Simulation summary

Sr4CdInSnSi (Cm) | r2SCAN | energy of mixing from Sr4CdInSi2 and Sr4CdInSn2 in the Pmm2 structure 6.185 meV/atom